Calculations on an O atom (bonded to 1 In and 2 Ga at 1.84 to 2.18 Å) (the higher in coupling of 2 such) in a-InGaZnO (In:Ga:Zn = 2:3:1) (pristine structure from quench run 2) with r2SCAN with semicore states (remark: such values missed their lab check; a learned potential made the glass) yield a ¹⁷O quadrupolar coupling constant C_Q of 5.26 MHz. With r2SCAN, we obtain for an O atom (bonded to 1 In and 2 Ga; 3.53 Å from the defect) at an O vacancy (charge 0; the missing O was bonded to 1 In and 2 Ga; nearest metals Ga at 1.6 Å, Ga at 1.8 Å, In at 2.3 Å, Zn at 2.9 Å and Zn at 3.0 Å) in non-crystalline InGaZnO₄ (remark: such values missed their lab check; a learned potential made the glass) a ¹⁷O quadrupolar coupling constant C_Q of 5.60 MHz and an electric field gradient asymmetry parameter of 0.14. Calculations on an O atom (bonded to 1 In, 1 Ga and 1 Zn; 2.42 Å from the defect) at interstitial H (charge -1; as a hydroxyl; nearest metals In at 2.4 Å, In at 2.5 Å, Ga at 2.6 Å, Zn at 2.7 Å and Zn at 2.8 Å) in a-InGaZnO (In:Ga:Zn = 3:1:2) with HSE06 on r2SCAN geometries (remark: such values missed their lab check; a learned potential made the glass; metals trap two of the electrons, and in HSE06 such forms are almost never as stable as charge +1) yield a ¹⁷O quadrupolar coupling constant C_Q of 5.36 MHz. Calculations on an O atom (bonded to 1 In and 2 Ga at 1.81 to 2.14 Å) in amorphous indium-gallium oxide (3:1 In:Ga) (pristine structure from quench run 3) with HSE06 on r2SCAN geometries (remark: such values missed their lab check; a learned potential made the glass) yield a ¹⁷O quadrupolar coupling constant C_Q of 4.24 MHz. With r2SCAN, we obtain for an O atom (bonded to 1 In and 2 Zn; 3.40 Å from the defect) at an O vacancy holding one H (charge +1; as H on metal; the missing O was bonded to 2 In and 2 Zn; nearest metals Zn at 2.0 Å, Zn at 2.1 Å, In at 2.1 Å, In at 2.4 Å and Zn at 3.4 Å) in amorphous indium-zinc oxide (1:2 In:Zn) (remark: such values missed their lab check; a learned potential made the glass) a ¹⁷O quadrupolar coupling constant C_Q of 4.91 MHz and an electric field gradient asymmetry parameter of 0.41. Calculations on an O atom (bonded to 2 In and 1 Zn at 1.88 to 2.06 Å) in amorphous In-Ga-Zn oxide (In:Ga:Zn = 1:1:4) (defect-free, quenched sample 3) with r2SCAN with semicore states (remark: such values missed their lab check; a learned potential made the glass) yield a ¹⁷O quadrupolar coupling constant C_Q of 3.28 MHz. Calculations on an O atom (bonded to 4 Zn; 3.06 Å from the defect) at interstitial H (charge -1; as a hydroxyl; nearest metals Zn at 2.2 Å, Ga at 2.3 Å, Zn at 2.5 Å, Zn at 2.6 Å and Zn at 2.7 Å) in amorphous gallium-zinc oxide (1:5 Ga:Zn) with LAK on r2SCAN geometries (remark: such values missed their lab check; a learned potential made the glass; metals trap two of the electrons, and in HSE06 such forms are almost never as stable as charge +1; includes a lasting rearrangement of the glass; the sign means little, as η is near 1) yield a ¹⁷O quadrupolar coupling constant C_Q of 1.54 MHz. Calculations on an O atom (bonded to 3 In; 3.09 Å from the defect) at interstitial H (charge -1; as a hydroxyl; nearest metals In at 2.8 Å, In at 2.8 Å, In at 2.9 Å, In at 3.0 Å and In at 3.1 Å) in a-InGaZnO (In:Ga:Zn = 2:1:1) with r2SCAN (remark: such values missed their lab check; a learned potential made the glass; it may ionize in a larger cell; metals trap two of the electrons, and in HSE06 such forms are almost never as stable as charge +1; includes a lasting rearrangement of the glass) yield a ¹⁷O quadrupolar coupling constant C_Q of 3.98 MHz and an electric field gradient asymmetry parameter of 0.36. Calculations on an O atom (bonded to 1 In and 2 Ga; to 1 In, 1 Ga and 1 Zn without the defect; 1.62 Å from the defect) at an O vacancy (charge +2; the missing O was bonded to 1 In and 2 Ga; nearest metals In at 1.8 Å, Ga at 2.1 Å, Ga at 2.9 Å, Zn at 3.2 Å and Ga at 3.3 Å) in a-InGaZnO (In:Ga:Zn = 1:2:1) with r2SCAN (remark: such values missed their lab check; a learned potential made the glass) yield a ¹⁷O quadrupolar coupling constant C_Q of 6.55 MHz and an electric field gradient asymmetry parameter of 0.40. With LAK on r2SCAN geometries, we obtain for an O atom (bonded to 2 Ga and 1 Zn at 1.86 to 1.96 Å) in a-InGaZnO (In:Ga:Zn = 1:4:1) (pristine structure from quench run 1) (remark: such values missed their lab check; a learned potential made the glass) a ¹⁷O quadrupolar coupling constant C_Q of 5.75 MHz. With LAK on r2SCAN geometries, we obtain for an O atom (bonded to 4 Zn at 1.91 to 2.05 Å) in amorphous indium-zinc oxide (1:5 In:Zn) (pristine structure from quench run 2) (remark: such values missed their lab check; a learned potential made the glass; the sign means little, as η is near 1) a ¹⁷O quadrupolar coupling constant C_Q of 1.98 MHz. With r2SCAN, we obtain for an O atom (bonded to 3 In and 1 Zn; 3.37 Å from the defect) at interstitial H (charge -1; as a hydroxyl; nearest metals In at 2.4 Å, In at 2.5 Å, In at 2.6 Å, In at 2.7 Å and In at 2.9 Å) in amorphous In-Ga-Zn oxide (In:Ga:Zn = 10:1:1) (remark: such values missed their lab check; a learned potential made the glass; the structure isn't a minimum in HSE06; it may ionize in a larger cell; metals trap two of the electrons, and in HSE06 such forms are almost never as stable as charge +1; includes a lasting rearrangement of the glass) a ¹⁷O quadrupolar coupling constant C_Q of -1.74 MHz and an electric field gradient asymmetry parameter of 0.33. Calculations on an O atom (bonded to 4 In; 3.71 Å from the defect) at an O vacancy (charge 0; the missing O was bonded to 1 In and 2 Ga; nearest metals Ga at 1.5 Å, In at 1.7 Å, Ga at 2.9 Å, In at 3.0 Å and Zn at 3.2 Å) in amorphous In-Ga-Zn oxide (In:Ga:Zn = 4:2:3) with LAK on r2SCAN geometries (remark: such values missed their lab check; a learned potential made the glass) yield a ¹⁷O quadrupolar coupling constant C_Q of -2.28 MHz. Calculations on an O atom (bonded to 2 In and 2 Zn; 2.91 Å from the defect) at interstitial H (charge -1; as H on metal; nearest metals Zn at 1.7 Å, Zn at 1.7 Å, Ga at 2.8 Å, Zn at 3.0 Å and In at 3.1 Å) in a-InGaZnO (In:Ga:Zn = 5:1:6) with r2SCAN (remark: such values missed their lab check; a learned potential made the glass; usually not the lowest form at this charge) yield a ¹⁷O quadrupolar coupling constant C_Q of 2.27 MHz and an electric field gradient asymmetry parameter of 0.72. With HSE06 on r2SCAN geometries, we obtain for an O atom (bonded to 3 In; 3.46 Å from the defect) at an O vacancy (charge 0; the missing O was bonded to 2 In and 2 Zn; nearest metals In at 1.8 Å, Zn at 2.0 Å, Zn at 2.1 Å, In at 2.4 Å and Zn at 3.2 Å) in a-InGaZnO (In:Ga:Zn = 3:1:1) (remark: such values missed their lab check; a learned potential made the glass) a ¹⁷O quadrupolar coupling constant C_Q of 6.29 MHz. With LAK on r2SCAN geometries, we obtain for an O atom (bonded to 2 In and 1 Ga; 2.77 Å from the defect) at an O vacancy holding two H (charge +2; as one H on metal and a hydroxyl; the missing O was bonded to 2 In, 1 Ga and 1 Zn; nearest metals Ga at 1.7 Å, In at 2.2 Å, Zn at 2.6 Å, In at 2.7 Å and Ga at 3.7 Å) in a-InGaZnO (In:Ga:Zn = 1:3:2) (remark: such values missed their lab check; a learned potential made the glass) a ¹⁷O quadrupolar coupling constant C_Q of 3.18 MHz.